First-principles data

r2SCAN ΔSCF on r2SCAN+rVV10 geometries run on clean monoclinic HfO2(-111) slab, surface Hf atom (bonded to 6 O, and to N of the adsorbate; 0.9 Å below the adsorbate-free surface's top heavy atom; one of 2 alike) beside intact adsorbed Sn(NMe2)4, areal coverage of 0.76 per square nanometer (remark: its lab check passed, but had no case like this; less sure for a transition metal in a compound) finished: E_B(Hf 4f7/2) − E_B(substrate Hf 4f7/2) = -0.22 eV, initial-state term of ΔE_B(Hf 4f7/2) relative to the substrate line = -0.23 eV, ΔBE_final(Hf 4f7/2) vs. substrate peak = 0.01 eV